compound  symmetry  theory  volume [Å³/atom]
orthorhombic MnB2O4  Pbcn  r²SCAN+U+rVV10  10
tetragonal ZrInN  P-4m2  r2SCAN  17
YCu3Sb3  P63/m  r²SCAN+rVV10  20
Ta3Pt5Sb5  C2  r2SCAN  23
rhombohedral Bi2In4BaNa2Sb2  R-3m  r²SCAN+rVV10  34
Cu9Ta10F60  I4/m  r²SCAN+U  25
orthorhombic Zn2OS  Pna2_1  r²SCAN+rVV10  15
rhombohedral Ga3LaO3  R3m  r2SCAN  17